First-principles data

| Compound | Space group | System | Method | Result | experiment |
|---|---|---|---|---|---|
| NiAl | R-3 | - | DFT-r2SCAN | formation enthalpy -0.63 eV per atom | NiAl (CsCl type, Pm-3m): formation enthalpy -28.3 kcal/mol, or -0.614 eV/atom (298 K) |
| NpK4O5 | P-1, No. 2 | - | DFT-r2SCAN | electron DOS mass mde 26 m_0; effective density of states in the conduction band at 300 K 3.3e+21 per cm³; energy offset of the next same-spin conduction band 0.02 eV; mdh* 32 m_0; effective density of states in the valence band at 300 K 4.6e+21 per cm³; energy separation to the next valence band of the same spin 0.73 eV | - |
| KMnCmWO6 | P21 | - | r²SCAN+U | V/N 12.9 Å^3/atom | - |
| Rh4Ni3Cr2 | C2/m, No. 12 | - | DFT-r2SCAN | logarithmic volume derivative of the magnetic moment 2.05; K 199 GPa | - |
| Cu4Tm3Si4 | Immm, No. 71 | - | DFT-r2SCAN | elastic constant C44 83.5 GPa; elastic constant C55 85.1 GPa; elastic constant C66 106 GPa | - |
| Sn8Pt2Ni | P-1, No. 2 | 119Sn Mössbauer spectrum | DFT-r2SCAN | mean isomer shift δ with respect to CaSnO3 or SnO2 2.34 mm/s | - |
| PbPdLi | P63/mmc, No. 194 | - | DFT-r2SCAN | hyperbolic bandwidth 0.00 eV; mean imaginary dielectric constant ε₂ due to interband transitions at wavelengths of 800 to 2500 nm 32 | - |
| MoFeO4F | P4/nmm, No. 129 | - | r²SCAN+U | elastic shear modulus 46.1 GPa; Young's modulus of elasticity 120 GPa; Poisson coefficient 0.30; density 4.11 g/cm3; K 97.6 GPa; elastic anisotropy index Aᵁ 0.61 | - |
| BaLiSbSe3 | Pbam, No. 55 | - | r²SCAN+rVV10 | closest Li–Se contact distance 2.47 Å; closest Sb–Se contact distance 2.57 Å; closest Ba–Se contact distance 3.20 Å | - |
| CH8AsN3O4 | P21/c, No. 14 | - | r²SCAN+rVV10 | ⟨q_Bader⟩(C) 1.86 e; ⟨q_Bader⟩(H) 0.53 e; ⟨q_Bader⟩(As) 2.81 e; ⟨q_Bader⟩(O) -1.24 e; ⟨q_Bader⟩(N) -1.33 e | - |
| IrK2Br4F2 | C2/m, No. 12 | - | r²SCAN+rVV10 | highest spin moment in any atom-centred sphere 0.45 Bohr magnetons | - |
| PdCuOSe | P4/nmm, No. 129 | - | DFT-r2SCAN | zz component of the Cu electric-field-gradient tensor in its principal axis system -5.05 ×10²¹ V/m²; electric field gradient asymmetry η at the copper nucleus 0.00; magnitude of the Cu quadrupole coupling constant 26.9 MHz; position of the highest-frequency peak in the copper NQR spectrum 13.4 MHz; zz component of the O electric-field-gradient tensor in its principal axis system 16.8 ×10²¹ V/m²; electric field gradient asymmetry η at the oxygen nucleus 0.00 | - |